LAK on r2SCAN geometries gives an H atom (neighbours Zn at 1.63 Å (which has 2 O), Ga at 1.77 Å (4 O); nearest O at 2.38 and 2.54 Å) at an O vacancy with one H 2.1 Å away (charge 0; as H on metal; the missing O was bonded to 1 In, 1 Ga and 2 Zn; the metals nearest to the vacant site are Zn at 1.6 Å, Zn at 1.9 Å, In at 2.2 Å, Ga at 3.0 Å and Ga at 3.5 Å) in amorphous In-Ga-Zn-O (In:Ga:Zn = 1:1:2) (remark: not checked against measurements; a learned potential made the glass; it may ionize in a larger cell; this form is never the stable one in HSE06) an isotropic ¹H hyperfine coupling of 81.3 MHz, a principal ¹H hyperfine value (smallest in size) of 78.3 MHz, a principal ¹H hyperfine value (middle in size) of 78.6 MHz and a principal ¹H hyperfine value (largest in size) of 87.0 MHz. LAK on r2SCAN geometries gives an H atom (neighbours Ga at 1.64 Å (which has 4 O), Zn at 1.78 Å (4 O); nearest O at 2.44 and 2.47 Å) at an O vacancy holding one H (charge 0; as H on metal; the missing O was bonded to 1 Ga and 3 Zn; nearest metals Zn at 1.5 Å, Ga at 2.0 Å, Zn at 2.5 Å, Ga at 3.1 Å and Zn at 3.1 Å) in amorphous In-Ga-Zn-O (In:Ga:Zn = 1:3:6) (remark: not checked against measurements; a learned potential made the glass; this form is never the stable one in HSE06) an isotropic ¹H hyperfine coupling of 13.8 MHz, a principal ¹H hyperfine value (smallest in size) of 12.1 MHz, a principal ¹H hyperfine value (middle in size) of 12.8 MHz and a principal ¹H hyperfine value (largest in size) of 16.6 MHz. HSE06 on r2SCAN geometries gives an H atom (neighbours In at 1.81 Å (which has 4 O), In at 2.02 Å (3 O); nearest O at 2.45 and 2.69 Å) at an O vacancy with one H 2.7 Å away (charge 0; as H on metal; the missing O was bonded to 3 In; the metals nearest to the vacant site are In at 1.7 Å, Zn at 2.4 Å, In at 2.5 Å, Zn at 2.5 Å and Zn at 3.2 Å) in amorphous oxide of In and Zn in the atomic ratio 2:1 (remark: not checked against measurements; a learned potential made the glass; the structure isn't a minimum in HSE06; it may ionize in a larger cell; this form is never the stable one in HSE06) an isotropic ¹H hyperfine coupling of 178 MHz, a principal ¹H hyperfine value (smallest in size) of 177 MHz, a principal ¹H hyperfine value (middle in size) of 178 MHz and a principal ¹H hyperfine value (largest in size) of 181 MHz. LAK on r2SCAN geometries predicts that an H atom (neighbours Ga at 1.72 Å (which has 3 O), Ga at 1.74 Å (4 O); nearest O at 2.69 and 2.82 Å) at an O vacancy holding one H (charge 0; as H on metal; the missing O was bonded to 2 Ga and 1 Zn; nearest metals Ga at 1.8 Å, Ga at 1.9 Å, Zn at 3.3 Å, Ga at 3.3 Å and Ga at 3.3 Å) in amorphous Ga-Zn oxide (Ga:Zn = 2:1) (remark: not checked against measurements; a learned potential made the glass; the structure isn't a minimum in HSE06; it may ionize in a larger cell; this form is never the stable one in HSE06) has an isotropic ¹H hyperfine coupling of 11.6 MHz, a principal ¹H hyperfine value (smallest in size) of 9.6 MHz, a principal ¹H hyperfine value (middle in size) of 9.9 MHz and a principal ¹H hyperfine value (largest in size) of 15.2 MHz. LAK on r2SCAN geometries predicts that an H atom (neighbours Ga at 1.63 Å (which has 3 O), In at 2.27 Å (5 O); nearest O at 2.63 and 2.65 Å) at an O vacancy holding one H (charge 0; as H on metal; the missing O was bonded to 3 Ga; nearest metals Ga at 1.6 Å, Ga at 1.9 Å, Ga at 2.3 Å, In at 3.3 Å and In at 3.7 Å) in amorphous oxide of In and Ga in the atomic ratio 1:2 (remark: not checked against measurements; a learned potential made the glass; it may ionize in a larger cell; this form is never the stable one in HSE06) has an isotropic ¹H hyperfine coupling of 164 MHz, a principal ¹H hyperfine value (smallest in size) of 160 MHz, a principal ¹H hyperfine value (middle in size) of 163 MHz and a principal ¹H hyperfine value (largest in size) of 171 MHz.